First-principles data

HSE06@PBE run on AgTlSe [Pnma] finished: calculated Eg (direct) = 1.182 eV
WC run on ScIn3O6 [R3] finished: atomic volume = 12.4 Å3/atom